polar orthorhombic (Pca21) HfO2 with Y on 6.25% of the cation sites and compensating vacancies on 1.56% of the O sites, (001) film at +2% biaxial strain, one quasi-random Hf30Y2O63 cell, uniform polarization reversal with the polar and spacer layers swapping roles; r2SCAN+rVV10; mean anion displacement relative to the cations 0.491 Å; mean effective charge of an anion over its switching displacement -1.86 e
polar Pca2₁ Hf0.5Zr0.5O2 with cation-site fractions of 6.25% Ba and 12.5% Nb, cell relaxed to zero stress, single Hf13Zr13Nb4Ba2O64 SQS, all units switched together through Pbcm, oxygen penetrating the cation planes; r2SCAN+rVV10; mean anion displacement relative to the cations 0.653 Å; mean effective charge of an anion over its switching displacement -2.06 e
polar Pca2₁ ZrO2 with cation-site fractions of 6.25% Mg and 12.5% Nb, zero external stress, one special quasi-random Zr26Nb4Mg2O64 cell, domain-wall-free switching with interchange of the spacer and polar layers; r2SCAN+rVV10; mean anion displacement relative to the cations 0.552 Å; mean effective charge of an anion over its switching displacement -1.99 e
wurtzite AlN with Mg on 8.33% of the cation sites and Si on 8.33% of the cation sites, (0001) film at +2% biaxial strain, one quasi-random Al40Mg4Si4N48 cell, uniform polarization reversal through the layered hexagonal structure; r2SCAN+rVV10; mean anion displacement relative to the cations 1.109 Å; mean effective charge of an anion over its switching displacement -3.03 e
polar orthorhombic (Pca21) ZrO2 with Ba on 6.25% of the cation sites and compensating vacancies on 3.12% of the O sites, (111) film at +2% biaxial strain, one quasi-random Zr30Ba2O62 cell, uniform polarization reversal with oxygen crossing the cation planes, through Pbcm; r2SCAN+rVV10 (remark: the polar phase is strongly distorted); mean anion displacement relative to the cations 0.808 Å; mean effective charge of an anion over its switching displacement -2.02 e
polar orthorhombic (Pca21) HfO2 with N on 3.12% of the anion sites and H on 3.12% of the anion sites, stress: 0, cell: Hf32O60N2H2, polarization switching: homogeneous, path: via tetragonal; r2SCAN+rVV10; mean anion displacement relative to the cations 0.558 Å; mean effective charge of an anion over its switching displacement -1.88 e
polar orthorhombic (Pca21) Hf0.75Zr0.25O2 with La on 6.25% of the cation sites and compensating vacancies on 1.56% of the O sites, cell relaxed to zero stress, single Hf23Zr7La2O63 SQS, all units switched together through Pbcm, oxygen penetrating the cation planes; r2SCAN+rVV10; mean anion displacement relative to the cations 0.695 Å; mean effective charge of an anion over its switching displacement -2.04 e
wurtzite AlN with Ca on 25% of the cation sites and Sn on 25% of the cation sites, stress-free, one quasi-random Al24Ca12Sn12N48 cell, uniform polarization reversal through the layered hexagonal structure; r2SCAN+rVV10; mean anion displacement relative to the cations 1.185 Å; mean effective charge of an anion over its switching displacement -3.01 e
cation–anion codoped Pca2₁ ZrO2 (V on 3.12% of cation sites, N on 1.56% of anion sites), zero external stress, one special quasi-random Zr31VO63N cell, domain-wall-free switching with interchange of the spacer and polar layers; r2SCAN+rVV10; mean anion displacement relative to the cations 0.538 Å; mean effective charge of an anion over its switching displacement -1.96 e
polar orthorhombic (Pca21) Hf0.5Zr0.5O2 with Ca on 6.25% of the cation sites and compensating vacancies on 3.12% of the O sites, (001) epitaxial film, biaxial strain of +2%, alloy modelled by one Hf15Zr15Ca2O62 SQS, spatially uniform switching by oxygen transit through the metal planes, via Pbcm; r2SCAN+rVV10; mean anion displacement relative to the cations 0.725 Å; mean effective charge of an anion over its switching displacement -2.04 e
polar orthorhombic (Pca21) ZrO2 with Lu on 6.25% of the cation sites and compensating vacancies on 1.56% of the O sites, (001) film with εxx = εyy = 0% in the film plane, one Zr30Lu2O63 SQS supercell, homogeneous reversal, former spacer layers carrying the polarization afterwards and former polar layers acting as spacers; r2SCAN+rVV10; mean anion displacement relative to the cations 0.533 Å; mean effective charge of an anion over its switching displacement -1.97 e
wurtzite GaN with Mg on 8.33% of the cation sites and Ta on 4.17% of the cation sites, stress-free, one quasi-random Ga42Mg4Ta2N48 cell, uniform polarization reversal through the layered hexagonal structure; r2SCAN+rVV10; mean anion displacement relative to the cations 1.268 Å; mean effective charge of an anion over its switching displacement -2.97 e
polar Pca2₁ ZrO2 with cation-site fractions of 3.12% Sc and 3.12% V, zero stress, one Zr30ScVO64 SQS supercell, coherent switching path through the t-phase; r2SCAN+rVV10; mean anion displacement relative to the cations 0.529 Å; mean effective charge of an anion over its switching displacement -1.95 e